FrCu(SO<sub>4</sub>)<sub>2</sub> [P-1] was studied in r2SCAN shifted to the HSE06 gap, where its refractive index at 589 nm in a direction 57° from the b axis equals 1.67, its 589 nm refractive index along an indicatrix axis inclined at 39° to a equals 2.80 and its refractive index at 589 nm in a direction 35° from the b axis equals 3.21.
KTlZrF<sub>6</sub> [P-31c] was studied in r2SCAN shifted to the HSE06 gap, where its n(E ⊥ c) at 589 nm equals 1.55 and its n (E ∥ c, λ = 589 nm) equals 1.54.
BaTeSe [Cc] was studied in r2SCAN+rVV10 shifted to the HSE06 gap, where its b-axis refractive index at 589 nm equals 3.57, its 589 nm refractive index along an indicatrix axis inclined at 22° to a equals 2.16 and its refractive index n for 589 nm light polarised at 39° to the c axis equals 2.37.
Within r2SCAN shifted to the HSE06 gap, BaIr<sub>4</sub>Se<sub>8</sub> [C2/m] is found to have a refractive index n for 589 nm light polarised at 9° to the c axis of 4.17, a b-axis refractive index at 589 nm of 4.45 and a refractive index nearly perpendicular to (100) at a wavelength of 589 nm of 4.73.
MgCrBO<sub>4</sub> [Pnma] was studied in r2SCAN+U shifted to the HSE06 gap, where its RI at 589 nm (along a) equals 1.82, its b-axis refractive index at 589 nm equals 1.89 and its n (E ∥ c, λ = 589 nm) equals 1.90.
Within r2SCAN+U+rVV10 shifted to the HSE06 gap, FeAuBr<sub>3</sub>Cl [P1] is found to have a refractive index n for 589 nm light polarised at 31° to the c axis of 2.22, a refractive index at 589 nm in a direction 30° from the b axis of 2.47 and a 589 nm refractive index along an indicatrix axis inclined at 53° to a of 2.91.
Within r2SCAN+rVV10 shifted to the HSE06 gap, C<sub>9</sub>H<sub>15</sub>NO<sub>7</sub> [P2<sub>1</sub>] is found to have a refractive index n for 589 nm light polarised at 42° to the c axis of 1.57, a b-axis refractive index at 589 nm of 1.74 and a 589 nm refractive index along an indicatrix axis inclined at 47° to a of 1.80.
Na3Tl3HgBr8 [R-3m] was studied in r2SCAN+rVV10 shifted to the HSE06 gap, where its n(E ⊥ c) at 589 nm equals 2.01 and its n (E ∥ c, λ = 589 nm) equals 2.09.
Within r2SCAN+rVV10 shifted to the HSE06 gap, BaAg2ZrBr8 [P-1] is found to have a refractive index at 589 nm in a direction 16° from the b axis of 2.07, a refractive index n for 589 nm light polarised at 15° to the c axis of 2.11 and a 589 nm refractive index along an indicatrix axis inclined at 25° to a of 2.19.
Within r2SCAN+rVV10 shifted to the HSE06 gap, C<sub>12</sub>H<sub>14</sub>N<sub>2</sub>O<sub>4</sub>Zn [P-1] is found to have a 589 nm refractive index along an indicatrix axis inclined at 31° to a of 1.54, a refractive index at 589 nm in a direction 39° from the b axis of 1.91 and a 589 nm refractive index along an indicatrix axis inclined at 59° to a of 2.59.
K3TlS3 [C2/m] was studied in r2SCAN+rVV10 shifted to the HSE06 gap, where its 589 nm refractive index along an indicatrix axis inclined at 32° to a equals 2.01, its b-axis refractive index at 589 nm equals 2.18 and its refractive index n for 589 nm light polarised at 41° to the c axis equals 2.20.
Within r2SCAN+U shifted to the HSE06 gap, KFe<sub>3</sub>(HAsO<sub>4</sub>)<sub>2</sub>(AsO<sub>4</sub>)<sub>2</sub> [C2/c] is found to have a refractive index at 589 nm normal to the ab plane of 1.81, a b-axis refractive index at 589 nm of 1.84 and a RI at 589 nm (along a) of 1.85.
BaSO4 [Cmcm] was studied in r2SCAN shifted to the HSE06 gap, where its RI at 589 nm (along a) equals 1.59, its b-axis refractive index at 589 nm equals 1.62 and its n (E ∥ c, λ = 589 nm) equals 1.59. In the lab, BaSO4 (barite) shows a refractive index of 1.636 (single value listed for biaxial crystal). In the lab, BaSO4 (baryte, Pnma) shows a refractive index of 1.648 (at 589.3 nm, birefringent).
Within r2SCAN+U shifted to the HSE06 gap, Bi2NiRuO6 [P21/c] is found to have a 589 nm refractive index along an indicatrix axis inclined at 26° to a of 3.10, a refractive index n for 589 nm light polarised at 60° to the c axis of 3.21 and a b-axis refractive index at 589 nm of 3.42.
Within r2SCAN+rVV10 shifted to the HSE06 gap, In<sub>2</sub>SnTe<sub>4</sub> [P-42m] is found to have a n(E ⊥ c) at 589 nm of 3.14 and a n (E ∥ c, λ = 589 nm) of 3.79.
Within r2SCAN+U shifted to the HSE06 gap, MnWO3F2 [#63] is found to have a RI at 589 nm (along a) of 1.94, a b-axis refractive index at 589 nm of 1.89 and a n (E ∥ c, λ = 589 nm) of 1.99.